Calculated properties

a-Si₃N₄ with 4.3 NH₂ sites and 4.3 NH sites per nm² of surface, F atom (bonded to Si of the surface; accepting an H bond from F) of reacted NF3 (split into N2 (with N from the slab, with no bond to the surface), 2 × F (on Si) and HF (with H from the slab, with no bond to the surface)), coverage 0.86 per nm² | PBEsol ΔSCF on r2SCAN+rVV10 geometries (remark: its lab check passed, but had no case like this; one small patch, and a learned potential made the glass; the surface is metastable, as it has a lower form; other products may be lower) | EB(F 1s) (adsorbate-free surface E_vac = 0, calibrated to one experimental line) 689.14 eV
third intermediate in the aqueous cleavage of the Si-N bond of Si(NHSiH3)2(NH2)-NHSiH3 (a cluster model of silicon nitride) by acid hydrolysis with H3O⁺, 3 further explicit waters, etchant at 1 mol/L, associative path; at this point: adduct | B3LYP-D4/C-PCM | interatomic distance r(Si-N) for the bond to the departing group 2.036 Å | silicon–oxygen distance in the new bond 1.656 Å | entering group–reaction centre–leaving group bond angle 90 °
amorphous SiO2 with 4.1 OH per nm², C atom (in C10H31N5Ta; bonded to 3 H and N; one of 10 alike) of reacted Ta(NMe2)5 (turned into C10H31N5Ta (with H from the slab, on O)), coverage 0.69 per nm² | HSE06 ΔSCF on r2SCAN+rVV10 geometries (remark: not checked against measurements; one small patch, and a learned potential made the glass; the surface is metastable, as it has a lower form; other products may be lower) | core-level C 1s binding-energy shift (relative to C bonded to 3 H and N in gaseous Ta(NMe2)5) 0.00 eV
adsorbate-free W (110) facet, C atom (in C5MoO5; bonded to O and Mo, and to 3 W of the surface; C-O 1.39 Å, C-Mo 2.22 Å, C-surface W 2.12 to 2.23 Å) of the adsorbed product of the step Mo(CO)6 → Mo(CO)5* + CO*, coverage 0.88 per nm² | r2SCAN ΔSCF on r2SCAN+rVV10 geometries (remark: not checked against measurements; the product may have lower forms) | chemical shift ΔEb of the C 1s photoelectron line after adding the work function of the surface without adsorbates, taking C attached to O and Mo in gas-phase Mo hexacarbonyl as zero -4.31 eV | initial-state part of the C 1s shift (relative to C bonded to O and Mo in gaseous hexacarbonylmolybdenum, after adding the adsorbate-free surface's work function) -0.81 eV | final-state (screening) part of the C 1s shift (relative to C bonded to O and Mo in gaseous hexacarbonylmolybdenum, after adding the adsorbate-free surface's work function) -3.50 eV
initially bare MgO(100), after replacing 11.4 O per nm² by 2 F each, 1.41 nm² cell | r2SCAN+rVV10 (remark: a rebuilt layer, which a real surface needn't reach; the slab may be too thin) | mean Bader charge before modification of surface Mg bonded to 2 F of the added atoms 1.74 e | mean QTAIM (Bader) atomic charge of surface Mg in the modified surface, 2 added F attached 1.75 e | mean d(Mg–O) of intact back bonds, pre-modification, surface Mg receiving 2 added F 2.103 Å | mean Mg–O back-bond length after modification, intact back bonds of surface Mg bonded to 2 added F 2.087 Å
Mn_Ni substitution at the Σ3 (112)[1-10] STGB in CsCl-type NiAl, 4.98 solute atoms per nm² | r2SCAN + Landauer transport (remark: this method missed its lab check on pure metals' clean boundaries; what a magnetic solute adds depends strongly on the functional; may not be converged) | spin-up areal resistance 0.570 fΩ m² | RA_↓ 2.52 fΩ m²
gas-phase reaction Sc(MeCp)3 → Sc(cyclo[C(CH2)CHCHCHCH])(MeCp) + cyclo[C(CH3)CHCH2CHCH] | ωB97M-V//PBE0-D3(BJ) (remark: not checked against measurements) | reaction enthalpy at 298 K 201.3 kJ/mol
α-PbO2-type TiO2 with 2 Gd for Ti and 1 O vacancy in 12 formula units, lowest arrangement found, stress-free, space group P1 | r2SCAN+rVV10 (remark: not checked against measurements; the α-PbO2-type cell is partly reconstructed; the α-PbO2-type cell's phonons weren't tested) | mean Ti–X distance (X = bonded atom) 1.918 Å | effective coordination number (ECN) of titanium 5.1 | mean Gd–X distance (X = bonded atom) 2.293 Å | effective coordination number (ECN) of gadolinium 6.4
gas-phase ion-pair formation e⁻ + CoCp(PH3) → CoCp⁻ + PH3⁺ + e⁻ | ωB97M-V//ωB97X-D3(BJ) (remark: not checked against measurements; a structure keeps a stray imaginary mode) | thermochemical threshold Eth(0 K) 10.61 eV
CuAl (space group No. 12), Cu self-interstitial, cell with β = 125° | r²SCAN (remark: this method missed its lab check on diffusion in compounds; the path runs obliquely to this direction) | migration barrier along the a axis 1.58 eV | diffusion activation energy Q along the a axis, defect formation plus migration, stoichiometric composition at 300 °C 2.10 eV | Em along c 1.58 eV | c-axis diffusion activation energy Q, E_f + Em, stoichiometric composition at 300 °C 2.10 eV
TaBr₃* → TaBr₂* + Br* on the N-terminated ε-TaN(10-11) surface | harmonic transition-state theory on r2SCAN+rVV10//rev-vdW-DF2 (remark: the same calculation in rev-vdW-DF2 missed its lab check on barriers) | lg(k_fwd/s⁻¹) at 200 °C 10.7 | lg(k_fwd/s⁻¹) at 300 °C 11.0 | lg(k_fwd/s⁻¹) at 400 °C 11.3 | 300 °C reverse rate constant per site at unit coverages, log10(k/s⁻¹) 7.3
the gas-phase reaction SeMe(vinyl) → SeMe + vinyl | ωB97M-V//PBE0-D3(BJ) (remark: not checked against measurements) | bond dissociation energy at 298 K (as an enthalpy) 302.9 kJ/mol | reaction Gibbs energy, ΔrG, at T = 298 K and p = 1 bar 252 kJ/mol | reaction Gibbs energy, ΔrG, at T = 500 K and p = 1 bar 218 kJ/mol | reaction Gibbs energy, ΔrG, at T = 700 K and p = 1 bar 184 kJ/mol